DFT results

1. transition state of oxygen in-diffusion at the Si–Ti-terminated TiSi(210) surface, axes b < c < a, 1.0 O atoms/nm², between its most stable site on the surface and that up to 2.15 Å deep: rev-vdW-DF2 lower transverse-mode frequency of oxygen in the rigid-lattice approximation 551 1/cm, higher of the two O vibrational frequencies perpendicular to the path (host atoms fixed) 694 1/cm
2. subsurface interstitial O under the Mo/Si-terminated tetragonal MoSi2(110) surface, 1.9 O atoms/nm², lowest-energy site 2.15–4.3 Å below the surface: rev-vdW-DF2 lowest of the three vibrational frequencies of O (host atoms fixed) 470 1/cm, O vibrational frequency (second highest of three modes, frozen lattice) 478 1/cm, ν_max(O) (highest of 3 modes, fixed host) 625 1/cm
3. transition state for diffusion of O into the Si-terminated MnP-type RhSi(011) surface, axes b < a < c, the most weakly bound atom of an adsorbed layer of 5.1 O atoms/nm² (4 per cell), with the others left on the surface, between its most stable site on the surface and that up to 2.15 Å deep: rev-vdW-DF2 (remark: the saddle leads to a state with a displaced host atom) lower transverse-mode frequency of oxygen in the rigid-lattice approximation 459 1/cm, higher of the two O vibrational frequencies perpendicular to the path (host atoms fixed) 726 1/cm
4. transition state for diffusion of O into the Si-terminated C49-TiSi2(021) surface, axes a < c < b, 1.2 O atoms/nm², between its most stable site on the surface and that up to 2.37 Å deep: rev-vdW-DF2 (remark: the real surface would probably be partly covered by its own adatoms; the saddle leads to a state with a displaced host atom) lower transverse-mode frequency of oxygen in the rigid-lattice approximation 430 1/cm, higher of the two O vibrational frequencies perpendicular to the path (host atoms fixed) 629 1/cm
5. interstitial O in the subsurface region of the Ni-terminated δ-Ni2Si (100) surface, a, b, c labelled so that b < a < c, 1.9 O atoms per square nanometre, most stable site 2.15 to 4.3 Å beneath the surface: rev-vdW-DF2 lowest of the three vibrational frequencies of O (host atoms fixed) 184 1/cm, O vibrational frequency (second highest of three modes, frozen lattice) 348 1/cm, ν_max(O) (highest of 3 modes, fixed host) 525 1/cm